Task: estimate the DD-r2SCAN + one-dimensional multiphonon theory with HSE06 coupling result for a vacancy of Ti in anatase TiO2 (I41/amd) (net spin 2 μB at charge 0 and 1 μB at charge -1, in a metastable form at charge 0) (remark: one charge is never the lowest (negative U); one vibration describes it poorly; the host also self-traps holes; from an extrapolated curve; such values missed their lab check badly, and real capture can be far faster).
Answer: direct nonradiative multiphonon hole capture cross section at T = 300 K, initial charge state -1 2.7e-14 cm²

Task: estimate the harmonic transition-state theory on RPBE//rev-vdW-DF2 result for the reaction SiH2I2* → SiH2I* + I* on Si-terminated NbSi2(10-12) precovered with 3.9 N(CH3)2 per nm² (lateral cell area: 1.53 nm²) (remark: the layer rearranges into a higher form than its reference, and a lower one may exist; only an estimate, as no saddle converged).
Answer: log10 of the reverse reaction rate per site in s⁻¹ at unit coverages and 300 °C -4.1

Q: What does ωB97X-D3(BJ) give for gaseous SiCl2(OCH3)2?
A: The net dipole moment is 0.12 D.

Task: estimate the LAK on r2SCAN geometries result for a Ga atom (bonded to 4 O; 3.63 Å from the defect) at an O vacancy (charge 0; the missing O was bonded to 1 In and 2 Zn; nearest metals Zn at 1.8 Å, In at 1.8 Å, Zn at 1.8 Å, In at 3.4 Å and In at 3.4 Å) in In-Ga-Zn oxide (amorphous, 1:3:2 metal atomic ratio) (remark: such values missed their lab check; a learned potential made the glass).
Answer: ⁷¹Ga QCC (C_Q) 19.6 MHz

Q: What does r2SCAN-D4/SMD//B3LYP-D4 give for the Si-Si bond oxidation of SiF3-Si(GeH3)3 (SiGe cluster model) by HO2⁻ in aqueous solution (explicit solvation by 3 extra waters, 1 molar etchant, oxidation in more than one elementary step) (remark: this method missed its lab check; another path, with a much lower barrier, may be taken instead)?
A: The Gibbs free energy of activation ΔG‡ at 25 °C for the greatest climb from the reactants or any previously reached minimum is 27.1 kJ/mol and the log10 of the pseudo-first-order Eyring rate constant per bond in s⁻¹ at 25 °C and 1 mol/L etchant is 8.0.

Task: estimate the harmonic transition-state theory on rev-vdW-DF2 result for splitting of HCOOH* into HCO* and OH* on the (110) face of molybdenum with preadsorbed oxygen at 10.7 × 10¹⁴ cm⁻² (lateral cell area: 1.12 nm²) (remark: this method missed its lab check on clean surfaces' barriers; the layer rearranges into a lower form than its reference; the layer has a lower arrangement that the search missed; the barrier may be far too high, as the path may not begin at the reactant's lowest pose; counts from the reactant's rearranged layer; the top may be too high, as its layer is in a higher form than the reactant's).
Answer: log₁₀ of the forward rate constant kf (s⁻¹) at 200 °C 8.0, log₁₀ of the forward rate constant kf (s⁻¹) at 300 °C 8.8 and log₁₀ of the forward rate constant kf (s⁻¹) at 400 °C 9.4

Q: What does r2SCAN with half a core hole give for an O atom (neighbours Zn at 2.07 Å (which has 4 O), In at 2.10 Å (5 O), In at 2.27 Å (4 O), In at 2.29 Å (6 O); 1.7 Å from the defect) at an O vacancy (charge +2; the missing O was bonded to 2 In and 2 Zn; nearest metals In at 2.0 Å, In at 2.2 Å, Zn at 2.6 Å, Zn at 2.9 Å and Zn at 3.1 Å) in In-Ga-Zn oxide (amorphous, 3:1:1 metal atomic ratio) (convolved with a 1 eV broadening function, energies calibrated on the observed peak of ZnO) (remark: not checked against measurements; a learned potential made the glass; includes a lasting rearrangement of the glass)?
A: The X-ray absorption cross-section σ at O K-edge peak 1 of 3 is 1.11 Mb, the O K-edge XAS intensity at the top of peak 2 of 3 (as a cross section) is 0.79 Mb and the absolute height of the 3rd of 3 oxygen K-edge absorption peaks is 0.51 Mb.

Q: What does HSE06 on r2SCAN geometries give for Cu substituting for Si at the C-core basal-plane 90° Shockley partial in hexagonal SiC (#186) (4H polytype, Burgers vector 1/3⟨1-100⟩, line along ⟨11-20⟩, glide plane (0001), core structure: glide set, with the single-period reconstruction, one defect per 12.3 Å of line) (remark: the same calculation in r2SCAN missed its lab check in Si)?
A: The defect–dislocation binding energy at midgap EF, q = 0 at the core and q = -1 in the bulk, positive for attraction is 1.27 eV, the Eb to the dislocation (q = +1, Eb > 0 attractive) is 2.36 eV, the Eb to the dislocation (q = 0, Eb > 0 attractive) is 1.61 eV, the Eb to the dislocation (q = -1, Eb > 0 attractive) is 1.20 eV and the Eb to the dislocation (q = -2, Eb > 0 attractive) is 1.00 eV.

Q: What does DD-RSH-CAM give for a Cu interstitial (Cu_i) in bixbyite In2O3 (#206) (remark: a lower state may be missing; this method missed its lab check on levels)?
A: The no-phonon line energy for electron trapping by the defect in charge state +3 is 2.99 eV, the reorganization energy for electron capture by the q = +3 defect is 1.29 eV, the average phonon energy for electron capture in charge state +3 is 45 meV, the lower limit of the Huang-Rhys parameter for electron capture at q = +3 is 28.7, the classical electron capture barrier ΔEb (initial charge +3) is 0.57 eV and the vertical emission energy for radiative electron capture by the +3 state is 1.71 eV.

Q: What does r2SCAN+rVV10 on rescaled rev-vdW-DF2 geometries give for Ir in place of one Ti atom 1.1 Å below the Si/Ti-terminated Ti5Si3(0001) surface (remark: the same calculation in rev-vdW-DF2 missed its lab check on pure metals; the slab may have a lower magnetic state)?
A: The Ir_Ti defect formation energy with chemical potentials from solid Ir and solid Ti is -0.38 eV and the segregation energy relative to the equivalent site 3.8 Å below the surface (negative if this site is favored) is -0.11 eV.

Q: What does r2SCAN-D4//ωB97X-D3(BJ) give for gaseous Rh(NH2)2Cl?
A: The E(triplet) − E(singlet) is 45.6 kJ/mol.

Task: estimate the ωB97X-D3(BJ) result for the abstraction Ta(CH3)3Cl2(g) + OH(g) → Ta(CH2)(CH3)2Cl2(g) + H2O(g).
Answer: activation entropy at 298 K and 1 bar relative to the separated reactants on the doublet surface -149.3 J/(mol K) and zero-point energy correction to the activation enthalpy from separated reactants (doublet pathway) 1.2 kJ/mol

Q: What does r2SCAN meta-GGA give for a Ga atom (bonded to 4 O; 3.30 Å from the defect) at interstitial H (charge -1; as H on metal; nearest metals Ga at 1.7 Å, Ga at 1.8 Å, Ga at 2.6 Å, Zn at 2.7 Å and In at 3.1 Å) in In-Ga-Zn oxide (amorphous, 1:4:1 metal atomic ratio) (remark: such values missed their lab check; a learned potential made the glass; usually not the lowest form at this charge)?
A: The ⁷¹Ga QCC (C_Q) is -24.0 MHz and the asymmetry parameter of the nuclear quadrupole interaction is 0.57.

Q: What does r2SCAN ΔSCF on r2SCAN+rVV10 geometries give for a surface Co atom (bonded to 9 Co, and to C of the adsorbate; 0.1 Å above the adsorbate-free surface's top heavy atom; one of 3 alike) beside reacted ZnMe2 (split into CH3Zn (on Co) and CH3 (on Co)) on pristine Co(0001) (adsorbate coverage of 1.19 per nm²) (remark: its lab check passed, but had no case like this; its calibration, in a metal, may not carry over; other products may be lower; about the mean of a spin-split line)?
A: The Co 2p3/2 binding energy (referenced to the Fermi level, calibrated to one measured line) is 778.35 eV.

Q: What does r2SCAN ΔSCF on HSE06 geometries give for an added S atom (bonded to 1 H at 1.33 Å and 1 Si at 2.13 Å with an angle of 93°; 0.4 Å into the amorphous Si4O5N2 from the interface) at a Si dangling bond (backed by three Si, a model of the Pb1 centre) with added SH (charge 0; 0.4 Å into the Si from the interface) in a stack of Si(001)–Si4O5N2 interface (remark: atoms' shifts narrowly missed their lab check; one small model of the interface)?
A: The S 2p3/2 BE (vs. Si VBM, calibrated to one measured peak) is 161.71 eV.

Task: estimate the HSE06 hybrid DFT result for Fe on the Y site (Fe_Y) in trigonal YOF (remark: less sure for a partly filled d or f shell; a charge may not be stable; the carriers may be the host's own; the host's gap may be too narrow; this method missed its lab check).
Answer: ε(2+/3+) − Ev 0.13 eV, Ec − ε(2+/3+) 6.51 eV, ε(+/2+) − Ev 0.66 eV and Ec − ε(+/2+) 5.98 eV